Calculations on monoclinic zirconia [P2_1/c] with Boltzmann equation in r2SCAN yield a wave-like tunneling fraction of the lattice thermal conductivity at 600 K from the Boltzmann transport equation with r2SCAN of 14 %, a directionally averaged lattice contribution to the thermal conductivity at 600 K (DFT, r2SCAN) of 5.2 W m⁻¹ K⁻¹, a ratio of largest to smallest principal lattice thermal conductivity at 600 K from the phonon Boltzmann equation at the r²SCAN level of 1.34, a κ_lat along the lowest-conductivity axis (T = 600 K, BTE, r²SCAN) of 4.41 W m⁻¹ K⁻¹ and an average phonon linewidth-to-frequency ratio at 600 K from the Boltzmann transport equation with r2SCAN of 3.6 %.